Computed values

polar orthorhombic (Pca21) HfO2 with Si on 6.25% of the cation sites, (001) film, -2% biaxial strain, one Hf30Si2O64 SQS by r2SCAN+rVV10 → Si effective coordination number 5.0, mean bond distance of Si to its bonded neighbours 1.777 Å, Hf effective coordination number 6.6, mean bond distance of Hf to its bonded neighbours 2.110 Å, O effective coordination number 3.1, mean bond distance of O to its bonded neighbours 2.070 Å
polar orthorhombic (Pca21) ZrO2 with Si on 6.25% of the cation sites, coherent with the (111) plane of the polar phase at +1% biaxial strain, in its own most stable orientation, one SQS supercell (Zr30Si2O64) by r2SCAN+rVV10 (remark: the best-oriented polar phase is strongly distorted) → Si effective coordination number 4.5, mean bond distance of Si to its bonded neighbours 1.718 Å, Zr effective coordination number 6.4, mean bond distance of Zr to its bonded neighbours 2.134 Å, O effective coordination number 3.0, mean bond distance of O to its bonded neighbours 2.083 Å